DFT results

Crystal, Method, Closest C(ads)–Ni(surf) contact [Å], Longest C–C bond in the adsorbed species [Å]
cyclo[C(CHCH3)CHCHCHCH] adsorbed on Ni(111), rev-vdW-DF2, 1.98, 1.51